According to MACE-MPA-0 (machine-learned potential), monoclinic ordered Ga0.2Al0.8 in C2/m (remark: without LO-TO splitting) has a top optical phonon of 253 cm⁻¹.
According to LDA, the (110) surface of In2Si2O7 in C2/m (5.1 Å film) has a surface energy of 1.16 J/m².
At the PBE level, the monoclinic ordered Na0.5Li0.5S (010) surface in C2/m (thickness t = 6.9 Å) shows an electron affinity of 3.57 eV.
According to PBEsol+D3, the orthorhombic Ga2InP3 (110) surface in Cmc21 (thickness t = 3.9 Å) has an ionization potential of 5.61 eV.
At the LDA level, the trigonal GaBP2 (11-20) surface in P3m1 (thickness t = 7.0 Å) shows an ionization potential of 5.36 eV.
At the PBEsol+D3(BJ) level, a sheet of Sb4TeS5 (remark: doubtful) shows an ionization potential of 5.02 eV.
According to PBEsol, the antifluorite magnesium stannide (111) surface (thickness t = 3.9 Å) has a mean distance to the nearest neighbour of 2.860 Å, a distance between the film's outermost nuclei of 1.554 Å and a shortest distance between two atoms of 2.860 Å.
At the PBE level, trigonal ordered K0.5Rb0.5AlGeO4 in P3 shows a density of 3.283 g/cm³, a mean distance to the nearest neighbour of 1.943 Å, a lattice constant a of 5.367 Å, a lattice constant c of 9.160 Å, a mean distance from Rb to its 9 nearest neighbours of 3.077 Å and a mean distance from K to its 9 nearest neighbours of 3.066 Å.
According to PBEsol, the hexagonal CoAl (11-20) surface in P-6m2 (thickness t = 8.1 Å) has a work function of 4.19 eV.
According to r²SCAN, La at the Zr position (La_Zr) in monoclinic ordered Hf0.5Zr0.5O2 in Pc (on 1 of 4 sublattice sites) has a net spin moment of the cell of 1 μB and a largest spin moment on one atom of 0.519 μB.
At the PBEsol level, cubic ordered AuAl0.5Ga1.5 in Pn-3m shows an energy of formation of -0.29 eV per atom.
According to PBEsol, a (100)-oriented film of GeO2 (germanium dioxide) (about 11 Å thick, with selenium in place of the outermost oxygen) (remark: doubtful) has a density of states within about 0.2 eV of the Fermi level of 0.096 states/eV per atom.
At the PBE+D3(BJ) level, monoclinic InAlGaP2As in Cm shows a hole mass (harmonic mean over directions) of 0.193 m_e.
According to GW (G0W0 from PBE), zinc blende aluminum phosphide has a calculated band gap of 2.28 eV. Measurements on it find a band gap of 2.45 eV (zincblende, 298 K, indirect).
At the SCAN level, As at the Te position (As_Te) (next to 2 Mo and 1 Re) in orthorhombic ReMoS2Te2 in Imm2 (x_As = 25%) shows a density of states within about 0.4 eV of the Fermi level of 0.282 states/eV per atom.
According to r²SCAN+D3(BJ), PbSiAs2 in R3m has a calculated band gap of 0.00 eV.